Calculated properties

Calculations on InCuF₄ (R-3m) with revTPSS yield a theoretical VBM–CBM gap of 0.00 eV. With PBE, we obtain for a sheet of SnMoSe4 (+2.4% uniaxial strain in its plane, at right angles to a shortest lattice vector, other dimensions held) (remark: doubtful) a strain energy of 3.584 meV/atom. With PET-OMat-S (machine-learned potential), we obtain for AlGaO₃ (R3c) ((0001) biaxial strain, ε_∥ = -3%, ε_⊥ = 0) a strain energy of 30.96 meV/atom and a half-trace of the in-plane stress tensor (compression negative) of -18.89 GPa. Calculations on Al₈C₃Si₃ (Cm) ((001) biaxial strain, ε = +3%) with PBEsol yield a density of states N(E) averaged over approximately E_F ± 0.4 eV of 0.238 states/eV per atom, a strain energy of 9.365 meV/atom and a half-trace of the in-plane stress tensor (compression negative) of 1.886 GPa.